When an O vacancy holding one H (charge 0; as H on metal; the missing O was bonded to 2 In and 2 Zn; nearest metals In at 1.6 Å, In at 2.1 Å, Zn at 2.3 Å, Zn at 3.1 Å and Zn at 3.5 Å) in amorphous 5:1:6 indium-gallium-zinc oxide is calculated with HSE06 (remark: not checked against measurements; a learned potential made the glass; it may ionize in a larger cell), the relative energy referenced to the average of the two adjacent charge states (if positive, not stable at any Fermi level) is 1.21 eV. We ran HSE06 on interstitial H (charge 0; as H on metal; nearest metals In at 1.9 Å, Ga at 2.0 Å, Zn at 2.4 Å, In at 3.5 Å and Zn at 3.6 Å) in amorphous 3:1:1 indium-gallium-zinc oxide (remark: not checked against measurements; a learned potential made the glass; the structure isn't a minimum in HSE06) and found that its ½[ε(q+1/q) − ε(q/q−1)], positive if this form is never stable, counting only the hydride at -1 is 2.31 eV.